Simulation summary

Crystal  Symmetry  Method  Result
LaIr4Sn6  I-42m  r²SCAN  Im ε_inter at ħω = 0.5 eV 11; Im ε_inter at ħω = 0.75 eV 12; Im ε_inter at ħω = 1 eV 15; Im ε_inter at ħω = 1.25 eV 9.4; Im ε_inter at ħω = 1.5 eV 7.9; Im ε_inter at ħω = 2 eV 12
AlHfSi  Cmcm  r²SCAN  Im ε_inter at ħω = 3 eV 21; Im ε_inter at ħω = 5 eV 14